Sr-Au compound Sr$_2$Au (space group #225), at the lattice parameters of Sr$_2$Ir / HSE06 / theoretical E$_{gap}$: 0.00 eV
Fr2CdH4 (space group I4/mmm) / PBEsol (remark: doubtful: two programs disagree under PBEsol; without LO-TO splitting) / highest-frequency Γ mode without LO–TO splitting: 1086 cm^-1